Computed values

* GaOF in #92: r²SCAN O quadrupolar coupling magnitude 6.67 MHz, highest O NQR frequency 1.99 MHz, principal component of the electric field gradient at the fluorine site -8.02 ×10²¹ V/m², EFG asymmetry (F) 0.56
* PdRbCsH₂ in #160: r²SCAN+rVV10 Rb quadrupolar coupling magnitude 5.43 MHz, highest Rb NQR frequency 2.72 MHz
* AlZrRu₂ in #123: r²SCAN Zr quadrupolar coupling magnitude 5.93 MHz, highest Zr NQR frequency 1.78 MHz, principal component of the electric field gradient at the aluminum site -1.03 ×10²¹ V/m², EFG asymmetry (Al) 0.00, Al quadrupolar coupling magnitude 3.64 MHz, highest Al NQR frequency 1.09 MHz
* InZn₂Ba in #160: r²SCAN In quadrupolar coupling magnitude 28.8 MHz, highest In NQR frequency 4.81 MHz